Crystal; System; Method; TS bond distance of the cleaving N–N bond [Å]; abs(ν_imag) at the TS, rigid slab [cm^-1]; Transition-state net Bader charge of the adsorbate [e]; Change in forward activation energy on including zero-point energy [eV]
breakdown of (CH3)2NNH2* into N(CH3)2* and NH2* on an Ru(0001) surface carrying a preadsorbed Cl layer of 5.9 atoms per nm²; supercell area of 1.02 nm²; rev-vdW-DF2; 2.04; 254; -0.08; -0.08